Crystal; Symmetry; Theory; tin 5p occupation number per atom; Centroid of the occupied Sn 5p PDOS (EF = 0) [eV]
Ca2Ir3CuSn4; P-4m2; r²SCAN; 2.9; -3.46